Simulation summary

crystal	space group	case	functional	remark	near-Fermi-level density of states (DOS, window half-width ≈ 0.2 eV) [states/eV per atom]
PdIn2	-	(010) film, about 7 Å thick ({100} on the underlying tetragonal axes)	DFT (PBEsol)	doubtful	0.342
FeNiB2	Pmc21	-	r2SCAN meta-GGA	doubtful	0.208
PtPd2 intermetallic	I4/mmm	(001) slab, thickness t = 11.9 Å	DFT (PBE)	-	2.107
nickel silicide (NiSi)	-	film, in (100) orientation,, approx. thickness 10 Å, Ge instead of the outermost Si	DFT-LDA	-	0.415
tungsten titanium oxide (WTiO4)	I-4m2	-	DFT-LDA	-	0.290
HfZr	P-6m2	(11-20) surface, 7.9 Å film	WC	doubtful	0.918
RuAs	Pnma	(001) surface, 6.3 Å film	r2SCAN meta-GGA	-	0.701
4H-Ag	-	(0001) slab, thickness t = 7.2 Å	DFT (PBE)	-	0.305
GaAl5	C2/m	(100) surface, 12.0 Å film	DFT (PBEsol)	-	0.400
palladium nickel silicide (PdNiSi2)	P21	-	DFT (PBEsol)	-	0.320
NiCu intermetallic	-	film, in (101) orientation,, ~8 Å slab cut parallel to {111} of the cubic parent structure, with Al occupying the outermost Cu sites	DFT-LDA	-	0.637
TiSbSe2Te2	Pm	nanosheet, 2L	DFT (PBE)	-	0.347